First-principles data

* zirconium silicide Zr₂Si (space group I4/mcm), zirconium-site vanadium, 1 in 16: r2SCAN meta-GGA lattice constant a 6.572 Å, lattice constant c 5.279 Å, mean distance from the doped site to its 15 nearest neighbours 3.157 Å, change in volume per atom -2.064 %
* bromellite (BeO), beryllium-site platinum (PtBe), 1 in 18: HSE06 hybrid DFT lattice constant a 2.726 Å, lattice constant c 4.501 Å, mean distance from the doped site to its 4 nearest neighbours 2.052 Å, change in volume per atom 6.164 %
* InGaSSe (space group P2/m): DFT (PBEsol) lattice constant a 4.725 Å, lattice constant b 3.853 Å, lattice constant c 10.29 Å, density 5.247 g/cm³, mean distance to the nearest neighbour 2.437 Å, β of the conventional cell 93.00 °
* beta-MgMoO₄, oxygen-site selenium (SeO) (site 1 of 5), 1 in 32: HSE06 hybrid DFT lattice constant a 10.51 Å, lattice constant b 9.478 Å, lattice constant c 7.127 Å, mean distance from the doped site to its nearest neighbour 2.288 Å, change in volume per atom 5.517 %
* Hf₂Zr₂S₃Se₅ (space group P1): r2SCAN+D3(BJ) lattice constant a 3.723 Å, lattice constant b 6.451 Å, lattice constant c 12.71 Å
* Sc₈CN₃ (space group R3̄m), scandium-site hafnium (HfSc) (next to 3 N), 1 in 16: r2SCAN meta-GGA lattice constant a 6.500 Å, lattice constant c 16.09 Å, mean distance from the doped site to its 3 nearest neighbours 2.187 Å, change in volume per atom -0.428 %
* chromium silicide Cr₃Si (space group Pm3̄n), silicon-site silver (AgSi), 1 in 8: r2SCAN meta-GGA lattice constant a 4.504 Å, mean distance from the doped site to its 12 nearest neighbours 2.585 Å, change in volume per atom 1.628 %
* Sc4ZnN3 (space group P63/mmc), C substituting for N (site 2 of 2), 16.7% C: r2SCAN meta-GGA lattice constant a 3.210 Å, lattice constant c 24.97 Å, mean distance from the doped site to its 6 nearest neighbours 2.248 Å, change in volume per atom 2.542 %
* WCo₅ intermetallic (space group P6̄2m), tungsten-site vanadium, 1 in 6: DFT (PBEsol) (remark: doubtful) lattice constant a 4.343 Å, lattice constant c 3.980 Å, mean distance from the doped site to its 12 nearest neighbours 2.486 Å, change in volume per atom -0.672 %
* MgZn₅Se₄Te₂ (space group P31m): HSE06 hybrid DFT lattice constant a 7.210 Å, lattice constant c 6.831 Å, density 4.981 g/cm³, mean distance to the nearest neighbour 2.510 Å, shortest distance between two atoms 2.460 Å
* chalcopyrite CdGeP₂, phosphorus-site tin (SnP), 1 in 16: r2SCAN meta-GGA lattice constant a 5.778 Å, lattice constant c 11.01 Å, mean distance from the doped site to its 4 nearest neighbours 2.672 Å, change in volume per atom 2.258 %
* V₆PtNi intermetallic (space group Pm3̄), nickel-site cobalt (Co_{Ni}), 1 in 4: r2SCAN meta-GGA lattice constant a 4.713 Å, mean distance from the doped site to its 12 nearest neighbours 2.611 Å, change in volume per atom -0.139 %